DFT results

## Ba2SnTiO6 (space group P4mm, No. 99), [001]–[100] shear strain: +3%
DFT-LDA results
electron effective mass: 0.50 m_e

## ordered Ga0.5Al0.5P (space group R3m, No. 160)
GGA-PBE results
electron effective mass: 0.26 m_e

## Pb2InNbO6 (space group Amm2)
r²SCAN results
remark: doubtful
electron effective mass: 0.91 m_e

## WMo3Se8 (space group Pmm2)
r2SCAN+rVV10 results
remark: doubtful: the result may have an error that comes from the set-up or the analysis
electron effective mass: 0.88 m_e

## β-Li3AsO4, uniaxial [001] strain of +2.4%
optB88-vdW results
electron effective mass: 0.62 m_e

## NaLiAl2O4 (space group Pc, No. 7), under biaxial strain of +2% in the (100) plane
GGA-PBE results
electron effective mass: 0.45 m_e

## Mg2TiSiO6 (space group R3, No. 146), under biaxial strain of +1.6% in the (10-10) plane
mBJ results
electron effective mass: 3.66 m_e

## Mg2Zn3O5 (space group R3m), at 4 GPa
GGA-PBE results
electron effective mass: 0.23 m_e

## Cd3ZnS3Se (space group Pm, No. 6), uniaxial [010] strain of +1.5%
DFT-LDA results
electron effective mass: 0.12 m_e

## Ga6AlSb7 (space group Imm2, No. 44)
LAK results
electron effective mass: 0.02 m_e

## ordered W0.5Mo0.5Te2 (space group P-6m2, No. 187)
DFT-LDA results
electron effective mass: 0.46 m_e

## SrCaPt3O8 (space group R3m, No. 160), uniaxial [11-20] strain of -2.4%, laterally clamped
GGA-PBE results
remark: doubtful
electron effective mass: 1.62 m_e

## ordered Sn0.75Ge0.25O2 (space group Pmmm, No. 47), [001]–[010] shear strain: +2.25%
GGA-PBE results
electron effective mass: 0.16 m_e

## Al2Ga6Te3Se3S2 (space group Pm, No. 6), external pressure of 1.5 GPa
r2SCAN+D3(BJ) results
electron effective mass: 0.55 m_e

## ordered GeS0.5Se0.5 (space group Pmn2_1, No. 31), (010)-plane biaxial strain: +2.4%, cell clamped out of plane
rev-vdW-DF2 results
electron effective mass: 0.28 m_e

## MnCr2O4 (space group F-43m, No. 216)
GGA-PBEsol results
electron effective mass: 1.19 m_e

## hexagonal La2O3 (space group P-3m1), +2% uniaxial strain along [1-100], other dimensions held
r2SCAN+D3(BJ)-ATM results
remark: doubtful
electron effective mass: 1.35 m_e

## Sr3HfSnO7 (space group I4mm, No. 107), under biaxial strain of +0.75% in the (001) plane
revPBE results
electron effective mass: 0.47 m_e

## AlB7N8 (space group P-6m2, No. 187), external pressure of 1.5 GPa
PBE+D3(BJ) results
electron effective mass: 0.60 m_e

## SnGeSi2O8 (space group Cmm2, No. 35)
LDA (VWN) results
electron effective mass: 0.32 m_e

## C40 CrSi2, uniaxial [0001] strain of -1.2%
r²SCAN results
electron effective mass: 0.90 m_e
measured: unstrained CrSi2 (C40, P6222): electron mass = 20.2 m_e (density-of-states)

## Sr2TiSnO6 (space group I4/m, No. 87), under biaxial strain of -0.5% in the (001) plane
GGA-PBEsol results
electron effective mass: 0.63 m_e

## HfZr2O6 (space group I4/mmm, No. 139), external pressure of 3 GPa
GGA-PBEsol results
electron effective mass: 0.79 m_e

## CdSnSi2O7 (space group C2, No. 5), (001)-plane biaxial strain: +1.5%, cell clamped out of plane
GGA-PBEsol results
electron effective mass: 0.34 m_e

## GeBi2Sb2Te7 (space group P-3m1, No. 164)
r²SCAN results
electron effective mass: 0.09 m_e

## Al3P2As (space group Imm2, No. 44), lattice fixed to that of Ga3P2As
r2SCAN+D3(BJ) results
remark: doubtful
electron effective mass: 0.32 m_e

## Tl2CO3 (space group C2/m, No. 12), (010)-plane biaxial strain: +4.5%, cell clamped out of plane
GGA-PBEsol results
remark: doubtful
electron effective mass: 0.55 m_e

## Sc3In2AlN6 (space group P3m1, No. 156)
GGA-PBE results
electron effective mass: 0.26 m_e

## TaSbO5 (space group Amm2, No. 38)
LDA+U results
electron effective mass: 0.45 m_e

## LiCrF4 (space group I41/amd)
PBE+U results
electron effective mass: 2.37 m_e

## LiHV2O6 (space group R3, No. 146)
GGA-PBE results
electron effective mass: 2.32 m_e

## Ba3SnTi2O9 (space group Cmmm, No. 65)
GGA-PBEsol results
electron effective mass: 2.25 m_e